Calculated properties

According to r2SCAN, orthorhombic Ca₂IrO₄ (No. 55) has a net magnetic moment of 0.00 μB/atom.
According to r2SCAN, orthorhombic ZrIr (No. 62) has a net magnetic moment of 0.00 μB/atom.
At the r2SCAN level, rhombohedral NaAu₃Hf₃O₈ (No. 166) shows a net magnetic moment of 0.00 μB/atom.
According to r2SCAN, tetragonal MnGaAs₂ (No. 122) has a net magnetic moment of 1.00 μB/atom.
According to HSE06, rhombohedral BeCO₃ (beryllium carbonate) (No. 146) has a net magnetic moment of 0.00 μB/atom.
At the r2SCAN level, orthorhombic SrZn₂P₂ (No. 62) shows a net magnetic moment of 0.00 μB/atom.
At the HSE06 level, LiPO3 (Ibam) shows a net magnetic moment of 0.00 μB/atom.
At the r2SCAN+U level, cubic Rb₂NaCrCl₆ (No. 225) shows a net magnetic moment of 0.00 μB/atom.
At the r2SCAN level, U3ZrN4Se2 (P-3m1) (remark: the magnetic order is undecided) shows a net magnetic moment of 0.60 μB/atom.
At the r2SCAN level, cubic LiAl₃P₂S₂ (No. 216) shows a net magnetic moment of 0.00 μB/atom.
According to r2SCAN, orthorhombic Sr₂PtH₅ (No. 65) has a net magnetic moment of 0.00 μB/atom.
According to r2SCAN, Sc2CrWO6 (R32) has a net magnetic moment of 0.00 μB/atom.
At the r2SCAN+U level, monoclinic V₄O₅F (No. 5) shows a net magnetic moment of 0.00 μB/atom.
At the r2SCAN level, tetragonal Ag₂AlBS₄ (No. 82) shows a net magnetic moment of 0.00 μB/atom.
At the r2SCAN level, tetragonal URu₂Pt (No. 123) shows a net magnetic moment of 0.00 μB/atom.
At the r2SCAN+D4 level, LaSBr (P63mc) shows a net magnetic moment of 0.00 μB/atom.